Simulation summary

According to r2SCAN, Hf₃SiN in Cmcm has a magnetic moment of 0.00 μB per atom.
According to r²SCANh, Ca2RhVO6 in P21/c has a magnetic moment of 0.00 μB per atom.
At the r2SCAN level, W₂TaTiC₄ in R-3m shows a magnetic moment of 0.00 μB per atom.
At the rev-vdW-DF2 level, RhPd₂Se₄ in R-3m shows a magnetic moment of 0.00 μB per atom.
At the PBEsol level, AlFe₃Te₂ in P6₃/mmc (remark: the magnetic order is undecided) shows a magnetic moment of 0.94 μB per atom.
At the r2SCAN level, MoTaAs₂ in P-6m2 shows a magnetic moment of 0.00 μB per atom.
At the r2SCAN level, MoTaTiScC₄ in P-6m2 shows a magnetic moment of 0.00 μB per atom.
According to r2SCAN, Al4GeAs2Se in I-4 has a magnetic moment of 0.00 μB per atom.
According to r²SCAN+U, VO₂F (vanadium dioxyfluoride) in Pmm2 has a magnetic moment of 0.00 μB per atom.
At the r2SCAN level, MgHf4Al4C7 in P-3m1 shows a magnetic moment of 0.00 μB per atom.
At the r2SCAN level, Al₉Rh₃Lu₂ in Cmcm shows a magnetic moment of 0.00 μB per atom.
At the HSE06+D3 level, Sn₃YLiTe₅ in R3m shows a magnetic moment of 0.00 μB per atom.